[HSE06] tin(II) bromide in C2/m, external pressure of 4 GPa: theoretical smallest direct gap = 2.325 eV; vs measured: SnBr2 (Pnma) at ambient pressure: band gap 3.4 eV
[SOGGA] GeN2Na2 in I4/mmm, (100) biaxial strain, ε∥ = +1.5%, ε⊥ = 0: lowest optical phonon at the zone centre (negative if imaginary) = 102.4 cm⁻¹
[SevenNet-0 (machine-learned potential)] C2HfN2Ti3 in P4/mmm: shear modulus (Hill average) = 143.3 GPa, Young's modulus (Hill average) = 360.4 GPa, elastic constant C11 = 491.9 GPa, elastic constant C12 = 110.9 GPa, elastic constant C13 = 114.6 GPa, elastic constant C33 = 566.9 GPa
[rVV10] hexagonal Sb2Te in P-3m1, +1.6% uniaxial strain along [1-100], other dimensions held: density of states within about 0.2 eV of the Fermi level = 0.060 states/eV per atom, energy relative to the unstrained cell = 1.984 meV/atom, uniaxial stress, positive in tension = 1.160 GPa